Meep, on r2SCAN predicts that MgAg₃Sn (Cmcm) has a dense L/S contrast of the mask of 94.7 % and a mask's best-focus shift between two pitches of 15.7 nm.
PET-OMat, anharmonic (SCPH), on a structure that the potential relaxed and DFT didn't gives Tc₄FeAl₅ (Pmmm) (temperature: 600) a degree of anharmonicity σ at 600 K from SCPH with a machine-learning interatomic potential, neglecting zero-point vibrations of 0.63.
phonons alone in r2SCAN, at 300 K predicts that Ho₃Cu₄Ge₄ (Immm) has a r2SCAN electron mean free path at room temperature of 15.5 nm.
r2SCAN+rVV10 predicts that zinc-blende CdS has a largest principal value of the r2SCAN BTE lattice thermal conductivity tensor at room temperature of 12.83 W/mK.
r2SCAN meta-GGA gives CsCl-type TaMo a mass per unit volume of 13.83 g cm⁻³, an energy relative to competing phases of -8 meV per atom, a cohesive energy Ec of 6.99 eV atom⁻¹ and a DOS(EF) of 0.57 per eV per atom.
r2SCAN meta-GGA gives TiMoAs₂ (Pmc2₁) a cell volume per atom of 16.7 Å^3/atom.
r2SCAN meta-GGA predicts that MoZn₇ (Fm3̄m) has a r2SCAN electron-phonon resistivity at room temperature in the lowest-resistivity direction, including any SOC correction of 17.24 μΩ·cm.
r2SCAN with the gap of G₀W₀@r2SCAN, with independent particles predicts that Ba₃Ge₆O₉N₄ (P3) (gap: G0W0, wavelength: 365, pitch: 164, height: 292) has a film n at 365 nm of 1.85 and an optical constant k of the film at 365 nm of 0.00.